DFT results

| formula | space group | system | functional | principal ¹³C hyperfine value (smallest in size) [MHz] | principal ¹³C hyperfine value (middle in size) [MHz] | principal ¹³C hyperfine value (largest in size) [MHz] | core-polarization part of the isotropic ¹³C hyperfine coupling [MHz] |
|---|---|---|---|---|---|---|---|
| C | No. 227 | sulfur–silicon complex (S(C)–Si(C)), charge -1, spin 1/2, about Cs symmetry, nucleus: C with 4 C at 1.51 to 1.55 Å, 5.3 Å from the atom with the most spin, mean of 2 alike | HSE06 | 20.2 | 20.5 | 23.4 | -0.64 |
| 3C-CSi | No. 216 | silicon-site manganese (Mn(Si)), 3C polytype, charge -1, spin 2, about Cs symmetry, nucleus: C with 3 Si at 1.83 to 1.86 Å and 1 Mn at 2.01 Å, 2.01 Å from the atom with the most spin | HSE06 | -9.48 | -10.5 | -14.9 | 2.38 |